DFT results

Q: What does CCSD(T)//ωB97X-D3(BJ) give for the fragmentation of gaseous SnO(OH) into SnO and OH⁻ upon electron capture (remark: not checked against measurements)?
A: The thermodynamic threshold energy at 0 K is -0.04 eV.

Q: What does ωB97M-V//ωB97X-D3(BJ) give for the gas-phase ion-pair formation e⁻ + GeMe2I2 → GeMe2I⁺ + I⁻ + e⁻ (remark: not checked against measurements)?
A: The thermodynamic threshold energy at 0 K is 6.67 eV.

Q: What does CCSD(T)//ωB97X-D3(BJ) give for neutral loss of CO on electron ionization of gaseous RuI(CO)2 (products: RuI(CO)⁺ + CO + 2 e⁻) (remark: not checked against measurements)?
A: The thermodynamic threshold energy at 0 K is 10.19 eV.

Task: estimate the B2GP-PLYP-D3(BJ)//ωB97X-D3(BJ) result for the gas-phase dissociative electron attachment e⁻ + GeMe(NMe2) → GeMe + NMe2⁻ (remark: not checked against measurements).
Answer: thermodynamic threshold energy at 0 K 2.89 eV

Q: What does r2SCAN-D4//ωB97X-D3(BJ) give for the gas-phase dissociative ionization e⁻ + GaMe2(NCO) → GaMe(NCO)⁺ + CH3 + 2 e⁻ (remark: not checked against measurements)?
A: The thermodynamic threshold energy at 0 K is 9.99 eV.

Q: What does PBE0-D3(BJ)//ωB97X-D3(BJ) give for the gas-phase dissociative ionization e⁻ + ScCl2(OMe) → ScCl(OMe) + Cl⁺ + 2 e⁻ (remark: not checked against measurements)?
A: The thermodynamic threshold energy at 0 K is 18.16 eV.

Task: estimate the ωB97M-V//ωB97X-D3(BJ) result for gas-phase negative ion formation via e⁻ + CoCl2(C2H4) → CoCl(C2H4)⁻ + Cl (remark: not checked against measurements; spin-contaminated).
Answer: thermodynamic threshold energy at 0 K 2.18 eV

Task: estimate the ωB97M-V//ωB97X-D3(BJ) result for the gas-phase dissociative electron attachment e⁻ + n-C3F7OCH3 → n-C3F7⁻ + OCH3 (parent molecule: heptafluoropropyl methyl ether) (remark: not checked against measurements).
Answer: thermodynamic threshold energy at 0 K 2.21 eV